Within mBJ, F12 Mn1 Sb2 [P-1] is found to have a maximum site-projected spin moment of 4.687 Bohr magnetons.
Mo1 N2 W1 [P3m1] was studied in DFT (LDA), where its electronic density of states near the Fermi level (within about 0.4 eV) equals 0.699 states/eV per atom.